Calculated properties

We ran GGA-PBEsol on Cu2HgSnSe3Te [Cm] (-0.5% biaxial strain in the (010) plane) and found that its lowest optical-branch frequency at the BZ center (negative for an imaginary mode) is 34.29 cm^-1. We ran r²SCAN on trigonal SrInFeF6 [P3m1] (at the lattice parameters of BaInFeF6) (remark: without LO-TO splitting) and found that its highest phonon wavenumber at q = 0 (without LO–TO splitting) is 501 cm^-1. We ran GGA-PBEsol on tetragonal MoIr2CuAl4 [P4mm] and found that its calculated Eg is 0.00 eV. When tetragonal HfPt2B2 [I4/mmm] is calculated with LDA, the mean atomic volume is 12.2 Å^3/atom.